Within HSE06//r2SCAN+rVV10, the reaction H(surface) + HF(g) → F(surface) + H2(g) on H-passivated Si(110) (one H per top Si atom) in which 2.4 H/nm² have been swapped for F (1.25 nm² supercell) (remark: r2SCAN+rVV10 missed its lab check on metals) is found to have an average reaction energy from zero to this coverage of -0.82 eV and an incremental reaction energy, averaged from 0.8 per nm² up to this coverage of -0.81 eV. Within rev-vdW-DF2//r2SCAN+rVV10, the reaction H2S(g) → S(surface) + H2(g) on S-adsorbed Ru(0001) (θ = 4.0 S/nm², initially adsorbate-free surface) (0.76 nm² supercell) (remark: r2SCAN+rVV10 missed its lab check) is found to have an average reaction energy from zero to this coverage of -2.69 eV. Within RPBE//r2SCAN+rVV10, the reaction 1/2 F2(g) → F(surface) on F-adsorbed Cu(110) (θ = 11.2 F/nm², initially adsorbate-free surface) (0.72 nm² supercell) (remark: r2SCAN+rVV10 missed its lab check; a rebuilt layer, which a real surface needn't reach) is found to have an average reaction energy from zero to this coverage of -2.48 eV and an incremental reaction energy, averaged from 8.4 per nm² up to this coverage of -2.11 eV. Within r2SCAN+rVV10, the reaction F(g) → F(surface) on F adsorbed on clean RuAl(110), coverage 23.9 nm⁻² (1.00 nm² supercell) (remark: this method missed its lab check; a rebuilt layer, which a real surface needn't reach; r2SCAN+rVV10's magnetism here may be an artefact) is found to have an average reaction energy from zero to this coverage of -5.11 eV.